First-principles data

Formula & Space group & System & Theory & Result \\
\hline
La6Al2O & Fm-3m, No. 225 & -0.75% strain applied along the [110] axis & DFT (r2SCAN) & density of states within about 0.2 eV of the Fermi level 0.909 states/eV per atom; energy relative to the unstrained cell 0.329 meV/atom; uniaxial stress, positive in tension -0.499 GPa \\
1T-PdSe2 & - & - & HSE12s & density of states within about 0.2 eV of the Fermi level 0.291 states/eV per atom \\
MgAu3 & I4/mmm, No. 139 & cell parameters taken from TiAu3 & hybrid DFT (HSE06) & density of states within about 0.2 eV of the Fermi level 0.240 states/eV per atom; mean Fermi velocity 14.84 10⁵ m/s \\
Ga2AlPSb2 & P3m1 & +1.5% uniaxial strain along [1-100], other dimensions held & r2SCAN+SOC & density of states within about 0.2 eV of the Fermi level 0.027 states/eV per atom \\
Zr2V3Mn & R-3m, No. 166 & - & HISS & density of states within about 0.2 eV of the Fermi level 0.640 states/eV per atom \\
BaCuSn2 & R-3m, No. 166 & - & r2SCAN+SOC & density of states within about 0.2 eV of the Fermi level 0.306 states/eV per atom; mean Fermi velocity 7.010 10⁵ m/s \\
Cs2SrPbBi2 & P-4m2 & - & HSE12 & density of states within about 0.2 eV of the Fermi level 0.197 states/eV per atom; shear modulus (Hill average) 4.55 GPa; Young's modulus (Hill average) 12.42 GPa; elastic constant C11 23.66 GPa; elastic constant C12 11.07 GPa; elastic constant C13 12.09 GPa \\
Ca2RuIrGaSi & Pmm2, No. 25 & +4.5% [010]/[100] shear strain & mBEEF & density of states within about 0.2 eV of the Fermi level 0.269 states/eV per atom; shear stress 3.236 GPa \\